Calculated properties

## monoclinic Sc2Te3 [#11]
vdW-DF results
E_f: -1.30 eV per atom

## trigonal GaNbHfC [#164]
SevenNet-l3i5 (machine-learned potential) results
lowest Γ-point phonon frequency excluding acoustic modes (imaginary reported as negative): 56.32 cm-1